First-principles data

Q: What does transition-state theory on rev-vdW-DF2//r2SCAN+rVV10 give for the reaction MoOCl4 → MoOCl3* + Cl* at a full inhibitor layer of butanethiol (bound by BuSH → C4H9* + S* + ½ H2; 2.7 per nm²), less one molecule per cell, on clean tungsten (110) surface (A = 1.48 nm², P = 10 Pa) (remark: not checked against measurements; with estimated vibrations)?
A: The activation energy of the reaction from the adsorbed state, from the local Arrhenius slope at 400 °C is 0.24 eV, the base-10 logarithm of the unimolecular rate constant from the adsorbed state in s⁻¹ at 400 °C is 11.4 and the log₁₀ of the forward reaction rate per surface site (s⁻¹) at 400 °C, back reaction ignored is 4.1.